Calculated properties

Compound & Symmetry & Case & Method & Remark & net spin moment [μB/atom] \\
\hline
tetragonal PdIr3Ce2Si4 & P-4m2 & at 2.5 GPa & PBEsol & doubtful & 0.06 \\